Computed values

formula & symmetry & case & theory & remark & result \\
\hline
Al3Sc & Pm-3m & free-standing 0.93 nm diameter [111] nanowire, 28 atoms per repeat, as Al21Sc7, 300 K, current along the wire & r²SCAN & not checked against measurements; magnetic here, unlike the bulk, perhaps spuriously; another spin state competes; the k-mesh may miscount a channel & ballistic conductance G$_{b}$ with E$_{F}$ shifted by -0.2 eV 3.51 G₀; ballistic conductance G$_{b}$ with E$_{F}$ shifted by -0.1 eV 1.75 G₀; ballistic conductance G$_{b}$ with E$_{F}$ shifted by +0.1 eV 1.73 G₀; ballistic conductance G$_{b}$ with E$_{F}$ shifted by +0.2 eV 2.57 G₀ \\
clean Si(001)-2×1 & - & reaction SnH4(g) → SnH3* + H* (dissociative adsorption) at neighbouring atoms of two dimers in one row (bare Si and bare Si), 2.36 nm² cell & r²SCAN+rVV10 & not checked against measurements; a state with two lone dangling bonds may have a lower, spin-polarized form & E(product) − E(separated reactants) -2.47 eV \\